DFT results

amorphous InGaZnO4 (cooled at 3 K/ps), Ga atom (bonded to 5 O; 2.63 Å from the defect) at interstitial H (charge -1; as a hydroxyl; nearest metals Ga at 2.4 Å, Ga at 2.5 Å, Zn at 2.5 Å, Ga at 2.6 Å and In at 2.7 Å)
functional: r2SCAN
remark: not checked against measurements; a learned potential made the glass; metals trap two of the electrons, and in HSE06 such forms are almost never as stable as charge +1; includes a lasting rearrangement of the glass; without the cell's charged background, about 0.2 eV higher per unit of positive charge; with the core hole its sign may differ
initial-state contribution to the Ga 1s binding energy shift from the average over Ga atoms in the defect-free film: 0.04 eV
ΔEB(Ga 1s, initial state) with respect to the same site in the defect-free cell: -0.19 eV